Simulation summary

In experiments on BaF2 (Fm-3m), the band gap is 10.59 eV (fluorite, low temperature). Calculations on fluorite-type BaF$_2$ with r2SCAN0 yield a calculated band gap of 9.9 eV.

Calculations on Cs2MgI2Br2 (I4/mmm) with r2SCAN+rVV10 yield a net spin moment of 0.0 Bohr magnetons per atom.

Calculations on RbTa(PO$_4$)$_2$ (C2/m) with DFT-r2SCAN yield a heat of formation of -2.7 eV atom⁻¹.

Calculations on CrSbS (P2$_1$3) with DFT-r2SCAN yield a largest local moment of 2.92 μB, a net magnetization of 0.58 T and a FM stabilisation energy against the most favourable competing order of 36.5 meV per magnetic atom.

Experimentally, K2TiO3 (Cmcm) has a density of 3.1 g/cm³. Calculations on K$_2$TiO$_3$ (Cmcm) with DFT-r2SCAN yield a density of 3.04 g/cm3, a decomposition energy ΔE$_d$ (compound minus competing phases) of -49 meV per atom and a crystal binding energy relative to isolated atoms of 5.14 eV atom⁻¹.

With DFT-r2SCAN, we obtain for LiCaSiB$_7$ (Pmc2$_1$) a calculated band gap of 0.0 eV.

In the lab, NaOH (Cmcm) shows a density of 2.03 g/cm³. Calculations on NaOH (Ama2) with r2SCAN+D3 yield a density of 2.41 g/cm3 and a decomposition energy ΔE$_d$ (compound minus competing phases) of 21 meV per atom.

With DFT-r2SCAN, we obtain for K$_4$Cr$_3$O$_6$Br$_7$ (P$\bar{1}$) a heat of formation of -1.7 eV atom⁻¹.

With DFT-r2SCAN, we obtain for ThNi$_2$Al (R$\bar{3}$m) a net spin moment of 0.0 Bohr magnetons per atom.

With r2SCAN+U, we obtain for K$_3$MgNi$_2$F$_9$ (P4/mmm) a net spin moment of 0.0 Bohr magnetons per atom.

With DD-r2SCANH with spin-orbit coupling, we obtain for LuSeF (P4/nmm) an E$_g$^dir − E$_g$ (DD-r2SCANH) of 0.00 eV.

With r2SCAN+U, we obtain for Ba$_3$VO$_3$(BO$_3$) (P2$_1$) a heat of formation of -2.9 eV atom⁻¹.

Calculations on Fe2F5 (P2/m) with DFT-r2SCAN yield an atomic volume of 11 Å3/atom.

With PBEsol with Hubbard-I f levels, we obtain for Ce2Au2ZnGe (Pmc21) a calculated E$_g$ in the Hubbard-I limit (zero or 4f-level-limited) of 0.0 eV.

Calculations on double perovskite NaLa$_2$RuO$_6$ with r2SCAN+rVV10 yield a net spin moment of 0.0 Bohr magnetons per atom.

Calculations on Zr2N2Se (P63/mmc) with DFT-r2SCAN yield a density of 6.27 g/cm3, a decomposition energy ΔE$_d$ (compound minus competing phases) of -155 meV per atom and a crystal binding energy relative to isolated atoms of 6.58 eV atom⁻¹.